1. GB diffusion of Li in the Σ5 (310)[001] symmetric tilt GB of fcc Rh: GGA-PBEsol (remark: the same calculation in r2SCAN missed its lab check) migration barrier of the pair of substitutional Li and a vacancy on Rh sites (along [001]) 1.18 eV, migration barrier of the pair of substitutional Li and a vacancy on Rh sites (along [1-30]) 1.21 eV